{"compound": "tetragonal Ca2TiSnO6", "space_group": "P4mm", "method": "revPBE", "remark": "doubtful: it includes the strain energy of another functional's geometry", "formation energy from the elements [eV/atom]": -2.40}
{"compound": "NbMoS3Se", "system": "2D form, +0.5% biaxial strain in its plane", "method": "PW91", "calculated band gap [eV]": 0.00}